With MACE-MPA-0 (machine-learned potential), we obtain for hexagonal NiRbCsC$_2$ [P$\bar{6}$m2] (remark: without LO-TO splitting) a highest Γ-point phonon frequency of 1751 1/cm.
Calculations on tetragonal indium bismuthide (InBi) [P4/nmm] with r²SCAN (remark: doubtful: it relaxed to a cell whose proportions differ from the given one's by over 8%; without LO-TO splitting) yield a highest Γ-point phonon frequency of 134 1/cm.
Calculations on tetragonal Al$_4$Mn$_3$PdY$_2$ [P$\bar{4}$m2] with GGA-PBEsol (remark: without LO-TO splitting) yield a highest Γ-point phonon frequency of 357 1/cm.
With GGA-PBEsol, we obtain for TiTaFeRh [F-43m] (remark: without LO-TO splitting) a highest Γ-point phonon frequency of 229 1/cm.
Calculations on tetragonal InLi$_2$Ce [P4/mmm] with PET-OMat-S (machine-learned potential) (remark: doubtful: it relaxed to a cell whose proportions differ from the given one's by over 8%; without LO-TO splitting) yield a highest Γ-point phonon frequency of 320 1/cm.
With SevenNet-l3i5 (machine-learned potential), we obtain for tetragonal NiCo$_2$Ti [I$\bar{4}$m2] (remark: without LO-TO splitting) a highest Γ-point phonon frequency of 292 1/cm.
Calculations on trigonal Al$_5$GaP$_5$N [P3m1] with PET-OMat-S (machine-learned potential) (remark: without LO-TO splitting) yield a highest Γ-point phonon frequency of 580 1/cm.
Calculations on tetragonal Ag$_5$FBr$_4$ [I4/mmm] with GFN1-xTB (tight binding) (remark: without LO-TO splitting) yield a highest Γ-point phonon frequency of 251 1/cm.
Calculations on triclinic BiAs$_7$O$_{12}$ [P1] with SevenNet-l3i5+D3(BJ) (machine-learned potential) (remark: without LO-TO splitting) yield a highest Γ-point phonon frequency of 741 1/cm.
Calculations on orthorhombic Fe$_6$MnGe$_6$ [Immm] with MACE-MPA-0 (machine-learned potential) (remark: without LO-TO splitting) yield a highest Γ-point phonon frequency of 312 1/cm.
With PET-MAD-S 1.6 (machine-learned potential), we obtain for tetragonal Y$_3$Mg$_2$ [P4/mmm] (remark: without LO-TO splitting) a highest Γ-point phonon frequency of 227 1/cm.
With PET-OMat-S (machine-learned potential), we obtain for cubic PtTaSi [F$\bar{4}$3m] (remark: without LO-TO splitting) a highest Γ-point phonon frequency of 237 1/cm.
With HSE, we obtain for tetragonal Al$_2$Ir$_2$La [I4/mmm] (remark: without LO-TO splitting) a highest Γ-point phonon frequency of 371 1/cm.
Calculations on W4AuGeC2 [P-6m2] with SevenNet-0 (machine-learned potential) (remark: without LO-TO splitting) yield a highest Γ-point phonon frequency of 581 1/cm.
Calculations on monoclinic Sc$_4$PAsBi$_2$ [P2/m] with MACE-MPA-0 (machine-learned potential) (remark: without LO-TO splitting) yield a highest Γ-point phonon frequency of 305 1/cm.
With r²SCAN, we obtain for Hg4S3Se [P-4m2] (remark: without LO-TO splitting) a highest Γ-point phonon frequency of 260 1/cm.
With GGA-PBEsol, we obtain for Al5GaN5As [P1] (remark: without LO-TO splitting) a highest Γ-point phonon frequency of 680 1/cm.
Calculations on monoclinic PtIr$_6$ [C2/m] with HSE (remark: without LO-TO splitting) yield a highest Γ-point phonon frequency of 192 1/cm.
With GGA-PBEsol, we obtain for orthorhombic Mg$_5$OSe$_4$ [Immm] (remark: without LO-TO splitting) a highest Γ-point phonon frequency of 375 1/cm.
Calculations on monoclinic C$_8$H$_{18}$N$_2$O$_4$ [C2/m] (at 3 GPa) with PET-OMat-S+D3(BJ) (machine-learned potential) (remark: without LO-TO splitting) yield a highest Γ-point phonon frequency of 3101 1/cm.
Calculations on rhombohedral CrMg$_3$O$_6$ [R3] with MACE-MPA-0 (machine-learned potential) (remark: without LO-TO splitting) yield a highest Γ-point phonon frequency of 648 1/cm.
Calculations on monoclinic Sr$_2$GeF$_8$ [C2/m] with PET-MAD-S 1.6 (machine-learned potential) (remark: without LO-TO splitting) yield a highest Γ-point phonon frequency of 668 1/cm.
Calculations on orthorhombic AlInPAs [Pmm2] with GGA-PBEsol (remark: without LO-TO splitting) yield a highest Γ-point phonon frequency of 399 1/cm.
Calculations on trigonal SnGe$_4$Si$_7$ [P3m1] with GFN1-xTB (tight binding) (remark: without LO-TO splitting) yield a highest Γ-point phonon frequency of 449 1/cm.
With PET-OMat-S (machine-learned potential), we obtain for rhombohedral NbMnO$_3$ [R$\bar{3}$] (remark: without LO-TO splitting) a highest Γ-point phonon frequency of 647 1/cm.
With GGA-PBEsol, we obtain for monoclinic Cd$_3$HgSeTe$_3$ [Cm] (remark: without LO-TO splitting) a highest Γ-point phonon frequency of 164 1/cm.
With WC, we obtain for Cs2AgAuSe2 [P-6m2] (remark: without LO-TO splitting) a highest Γ-point phonon frequency of 161 1/cm.
Calculations on Bi5SeS4 [Immm] with PET-OMAD-S (machine-learned potential) (remark: without LO-TO splitting) yield a highest Γ-point phonon frequency of 214 1/cm.
With GGA-PBEsol, we obtain for rhombohedral SrPbSTe [R3m] (remark: without LO-TO splitting) a highest Γ-point phonon frequency of 182 1/cm.
With GGA-PBEsol, we obtain for rhombohedral HgPdF$_6$ [R$\bar{3}$] (remark: without LO-TO splitting) a highest Γ-point phonon frequency of 570 1/cm.
Calculations on triclinic C$_2$H$_7$N$_3$O$_2$ [P$\bar{1}$] (at 2 GPa) with rVV10 (remark: without LO-TO splitting) yield a highest Γ-point phonon frequency of 3177 1/cm.
With PET-OMAD-S (machine-learned potential), we obtain for tetragonal ZnIr$_4$Ca$_2$Si$_3$ [P$\bar{4}$m2] (remark: without LO-TO splitting) a highest Γ-point phonon frequency of 449 1/cm.